Calculated properties

H2O adsorbed on Cl-terminated Si(100)-(2×1) with one Cl per dimer atom, molecular adsorption, coverage 0.85 nm⁻² | CCSD(T)-corrected RPA+rSE//r²SCAN+rVV10 (remark: not checked against measurements) | ΔE_ads (negative means binding) -0.32 eV
Ru(C6H6)(chd) adsorbed on Ru(10-15), chd: 1,3-cyclohexadiene | RPBE//rev-vdW-DF2 (remark: the same calculation in rev-vdW-DF2 missed its lab check; some starts fell apart, so it may be short-lived) | binding energy to the surface (negative if bound) -1.02 eV | reaction energy of formation from solid ruthenium, gaseous CH4 and gaseous H2 14.31 eV
Mo(CH2CHCH2)Cp(CO)2 adsorbed on Mo(110) precovered with 1.7 (Cp) per nm², slab cell with a surface area of 1.75 nm² | RPBE//rev-vdW-DF2 (remark: the same calculation in rev-vdW-DF2 missed its lab check on clean surfaces; an adsorbed state may be short-lived) | binding energy to the surface (negative if bound) -1.71 eV
SiH4 on AlN(0001) with the top Al atoms 75% NH2- and 25% NH3-covered, molecular adsorption, coverage 1.00 nm⁻² | ωB97M-V//r²SCAN+rVV10 (remark: not checked against measurements; the slab has an unscreened polarization field) | ΔE_ads (negative means binding) -0.26 eV
HCl on aminated monoclinic-phase HfO2(001), 3.8 μ₂-NH2 and 3.8 μ₂-OH per nm², molecular adsorption, coverage 0.95 nm⁻² | ωB97M-V//r²SCAN+rVV10 (remark: not checked against measurements; the surface is metastable, as it has a lower form; at best metastable, as a reacted form is lower in r2SCAN+rVV10) | ΔE_ads (negative means binding) -0.26 eV
IrF6 on F-precovered Ir(111) (9.7 F/nm²), slab cell with a surface area of 1.03 nm² | rev-vdW-DF2 (remark: this method missed its lab check on clean surfaces) | binding energy to the surface (negative if bound) -2.22 eV | adsorption energy penalty vs. the clean surface (positive = weaker binding) 0.12 eV
adsorbed WF5 on Si-terminated tetragonal WSi2(112) | optB88-vdW//rev-vdW-DF2 (remark: the same calculation in rev-vdW-DF2 missed its lab check; some starts fell apart, so it may be short-lived) | binding energy to the surface (negative if bound) -2.51 eV | reaction energy of formation from solid tungsten, gaseous HF and gaseous H2 -3.74 eV
FeCp2 adsorbed on α-cristobalite SiO2(101) with 4.9 single silanols per nm², molecular adsorption, coverage 0.61 nm⁻² | rev-vdW-DF2//r²SCAN+rVV10 (remark: the same calculation in r2SCAN+rVV10 missed its lab check) | ΔE_ads (negative means binding) -0.55 eV